Calculated properties

At the r2SCAN+rVV10 level, HgMnRb2Cl6 (space group R-3, no. 148) (remark: not the ground state) shows a calculated bandgap of 0.80 eV.
According to DFT (PBEsol), a (001) film of TiCoGa2 (about 9 Å thick (on the ordered crystal's own axes), with In for the outermost Ga) has a calculated bandgap of 0.00 eV.
According to DFT (r2SCAN), Pb4MgS2Se3 (space group R3m, no. 160) has a calculated bandgap of 0.57 eV.
At the r2SCAN+rVV10 level, Ga2Mg2S5 (space group P-3m1, no. 164) shows a calculated bandgap of 1.82 eV.
According to DFT (r2SCAN), Sr3CaAl4O10 (space group P1) has a calculated bandgap of 3.86 eV.
At the DFT (PBEsol) level, a (11-20) slab of TaKO3 (space group R-3, no. 148) (8.1-Å-thick slab) shows a calculated bandgap of 4.21 eV. In the lab, TaKO3 (Pm-3m) shows a band gap of 3.6 eV (n-type).
According to DFT (PBEsol), a (10-11) slab of Ni2Co3 (space group R-3m, no. 166) (4.2-Å-thick slab) has a calculated bandgap of 0.00 eV.
At the hybrid DFT (HSE06) level, a (10-10) thin film of AlGa2Pd2 (roughly 11 angstroms thick, using the ordered phase's crystallographic axes, outermost gallium atoms replaced by tin) shows a calculated bandgap of 0.00 eV.
According to DFT (r2SCAN), the (010) surface of RhPtGe2 (space group Pmn21) (5.5 Å film) has a calculated bandgap of 0.00 eV.
According to DFT (r2SCAN), the (110) surface of V2Pt3Zn (space group P4/mmm) (3.8 Å film) has a calculated bandgap of 0.00 eV.
At the hybrid DFT (HSE06) level, ordered Hg0.4Zn0.6Se0.2Te0.8 (space group R3m, no. 160) shows a calculated bandgap of 0.51 eV.
At the MS-B86bl level, ZrSnTe4 (space group Cmc21) shows a calculated bandgap of 0.22 eV.
At the DFT-LDA level, AlZnMg3 (space group C2/m, no. 12) shows a calculated bandgap of 0.00 eV.
According to HISS, the (100) surface of InTaO4 (space group Cmmm) (6.8 Å film) has a calculated bandgap of 3.70 eV.
According to hybrid DFT (HSE06), a (11-20) slab of ScMgS2 (space group R-3m, no. 166) (10.8-Å-thick slab) has a calculated bandgap of 0.00 eV.
At the HISS level, a (10-11) slab of YSi2 (space group P6/mmm, no. 191) (7.8-Å-thick slab) shows a calculated bandgap of 0.00 eV. Experiment gives bulk YSi2 (phase not stated) a band gap of 0 eV (metallic, no gap).
At the DFT (r2SCAN) level, ZnBeGe2As4 (space group I-4, no. 82) shows a calculated bandgap of 0.91 eV.
At the HSE12s+SOC level, a (110) slab of ordered IrIn0.5Ga0.5 (space group P4/mmm, no. 123) (6.3-Å-thick slab) shows a calculated bandgap of 0.00 eV.
According to DFT-LDA, Ca2AgBiS4 (space group P2/m) has a calculated bandgap of 1.05 eV.
According to hybrid DFT (HSE06), a (10-10) slab of Al3IrCa3Si2 (space group P-62m, no. 189) (17.8-Å-thick slab) has a calculated bandgap of 0.00 eV.
At the HSE06+D3 level, a sheet of CdI2-type CaI2 (space group P-3m1) (4 layers) shows a calculated bandgap of 4.85 eV. Experimentally, bulk CaI2 (P-3m1) has a band gap of 6.0 eV.
According to HSE06+D3, Cu2TeCl6 (space group R-3) has a calculated bandgap of 2.87 eV.
According to PBEsol+SOC, a (111) thin film of Tl3Sr (approx. thickness 8 Å, La instead of the outermost Sr) has a calculated bandgap of 0.00 eV.
According to hybrid DFT (HSE06), a (110) slab of Al3Ni2Ru3Ti2 (space group P4mm, no. 99) (4.3-Å-thick slab) has a calculated bandgap of 0.00 eV.